Calculated properties

When orthorhombic MoPd4Ag (space group Pmmm, No. 47) ((010) biaxial strain, ε∥ = +2.4%, ε⊥ = 0) is calculated with optPBE-vdW, the near-Fermi-level density of states (DOS, window half-width ≈ 0.2 eV) is 0.630 states/eV per atom, the total energy per atom referenced to zero strain is 17.92 meV atom⁻¹ and the mean in-plane stress σ∥ (positive = tensile) is 7.129 GPa.
When UWN4 (space group P4/mmm) (+1% biaxial strain in the (001) plane) is calculated with WC, the near-Fermi-level density of states (DOS, window half-width ≈ 0.2 eV) is 0.411 states/eV per atom.
When tetragonal SnTe3 (space group P4/nmm, No. 129) is calculated with LDA+SOC, the near-Fermi-level density of states (DOS, window half-width ≈ 0.2 eV) is 0.448 states/eV per atom.
When rhombohedral CoPd2PtTe6 (space group R-3, No. 148) (P = 1 GPa) is calculated with rev-vdW-DF2, the near-Fermi-level density of states (DOS, window half-width ≈ 0.2 eV) is 0.492 states/eV per atom.
We ran r2SCAN+SOC on trigonal In2GeSTe2 (space group P3m1, No. 156) and found that its near-Fermi-level density of states (DOS, window half-width ≈ 0.2 eV) is 0.266 states/eV per atom.
When tetragonal GdSc2ZnN (space group P4/mmm, No. 123) is calculated with PBEsol, the near-Fermi-level density of states (DOS, window half-width ≈ 0.2 eV) is 0.790 states/eV per atom, the spin polarization near EF is -24.23 % and the max. atomic spin moment ms is 6.944 μB.
We ran PBEsol on tetragonal TiCoNi2Ge2 (space group P4mm, No. 99) (using the TiPdNi2Ge2 cell parameters) and found that its near-Fermi-level density of states (DOS, window half-width ≈ 0.2 eV) is 1.163 states/eV per atom, its spin polarization near EF is -29.70 %, its VRH shear modulus G is 42.07 GPa, its Young's modulus (Voigt–Reuss–Hill average) is 113.5 GPa, its single-crystal elastic constant C11 is 159.6 GPa and its single-crystal elastic constant C12 is 101.0 GPa.
We ran PBEsol on hexagonal Ti2SnN (space group P6_3/mmc, No. 194) and found that its near-Fermi-level density of states (DOS, window half-width ≈ 0.2 eV) is 0.745 states/eV per atom.
We ran HISS on hexagonal palladium silicide (biaxial ε∥ = -3%, (11-20) plane) and found that its near-Fermi-level density of states (DOS, window half-width ≈ 0.2 eV) is 0.149 states/eV per atom, its total energy per atom referenced to zero strain is 14.20 meV atom⁻¹ and its mean in-plane stress σ∥ (positive = tensile) is -5.654 GPa.
When orthorhombic Zr3AlSe (space group Cmcm, No. 63) (using the Zr3AlS cell parameters) is calculated with HSE06, the near-Fermi-level density of states (DOS, window half-width ≈ 0.2 eV) is 0.511 states/eV per atom.
When monoclinic PdAu6In2 (space group C2/m, No. 12) is calculated with SCAN, the near-Fermi-level density of states (DOS, window half-width ≈ 0.2 eV) is 0.271 states/eV per atom.
When orthorhombic Ba2CaAu (space group Pmmn, No. 59) is calculated with SG4, the near-Fermi-level density of states (DOS, window half-width ≈ 0.2 eV) is 1.176 states/eV per atom.
When LaCu3Al2 (space group P6/mmm) (on the lattice of LaAg3Al2) is calculated with vdW-DF-cx, the near-Fermi-level density of states (DOS, window half-width ≈ 0.2 eV) is 0.551 states/eV per atom.
When tetragonal As2O2Se (space group I4/mmm, No. 139) is calculated with PBEsol+D3(BJ), the near-Fermi-level density of states (DOS, window half-width ≈ 0.2 eV) is 0.066 states/eV per atom.
When hexagonal YGaGe (space group P6_3/mmc, No. 194) (using the YSiGe cell parameters) is calculated with HSE06 (remark: doubtful), the near-Fermi-level density of states (DOS, window half-width ≈ 0.2 eV) is 0.169 states/eV per atom.
We ran r2SCAN on orthorhombic BaZn2Si (space group Pmmn, No. 59) and found that its near-Fermi-level density of states (DOS, window half-width ≈ 0.2 eV) is 0.368 states/eV per atom, its VRH shear modulus G is 31.58 GPa, its Young's modulus (Voigt–Reuss–Hill average) is 78.39 GPa, its relative energy E_rel (reference: R3m structure) is 3.06 meV atom⁻¹, its Poisson's ratio (Voigt–Reuss–Hill average) is 0.241 and its speed of sound (longitudinal, polycrystalline) is 4.099 km/s.